Simulation summary

compound; symmetry; case; method; remark; result; expt.
Au6CuIn2; P42/mnm; (001) surface, 4.0 Å film; HISS; -; calculated E_gap 0.0 eV; -
monoclinic SiSe; C2/m; -; vdW-DF2; -; calculated E_gap 0.0 eV; -
monoclinic BiInSb2Te6; Cm; -; optPBE-vdW; -; calculated ε(lowest unoccupied) − ε(highest occupied) 0.000 eV; -
rhombohedral Fe2Co2Ge (0001); R-3m; 12.4 Å film; DFT (LDA); -; "near-Fermi-level density of states (DOS, window half-width ≈ 0.2 eV) 0.729 states/eV per atom; spin polarisation of the electronic states near the Fermi level -23.52 %; maximum site-projected spin moment 2.810 μB"; -
tetragonal Zr4NbPd3 (1 1 0); P4/mmm; 12.0 Å film; DFT-r2SCAN; -; "⟨d_NN⟩ 2.788 Å; height difference between the highest and lowest nuclei in the film 9.999 Å; shortest interatomic distance d_min 2.706 Å"; -
orthorhombic Sc4As3S; Cmmm; neutral sulfur on the arsenic site (site 1 of 2), 32-atom cell; DFT-r2SCAN; -; "mean outward relaxation of the nearest neighbours around the defect -0.005 Å; maximum atomic displacement in the host lattice 0.014 Å"; -
GeSb2Te4; R3m; -; MN12-SX; doubtful; "calculated widest gap in the density of states around E_F 0.347 eV; calculated ε(lowest unoccupied) − ε(highest occupied) 0.347 eV"; -
rhombohedral Ru (11-20); R-3m; 6.7 Å film; WC; -; near-Fermi-level density of states (DOS, window half-width ≈ 0.2 eV) 1.296 states/eV per atom; -
Th2S3-type Ti2O3; Pnma; hafnium incorporated on the titanium sublattice (site 2 of 2), 4.17% Hf; evGW0@r2SCAN; doubtful; "calculated widest gap in the density of states around E_F 0.843 eV; calculated ε(lowest unoccupied) − ε(highest occupied) 0.843 eV"; undoped Ti2O3 (α, R-3c): band gap 0.1 eV (approximate value)
triclinic Cs2SbSnH; P-1; neutral interstitial copper atom, 30-atom cell; r2SCAN+D3(BJ)-ATM; -; "net spin magnetisation per cell 1 μB; maximum site-projected spin moment 0.178 μB"; -
HfTi4C5; C2/m; neutral Ti vacancy (site 1 of 2), 30-atom cell; EV93; -; near-Fermi-level density of states (DOS, window half-width ≈ 0.4 eV) 0.279 states/eV per atom; -
orthorhombic Ir5Pt (1 0 0); Cmmm; 7.7 Å film; DFT-HSE06; doubtful: it includes the strain energy of another functional's geometry; surface energy per unit area 3.2 J m⁻²; -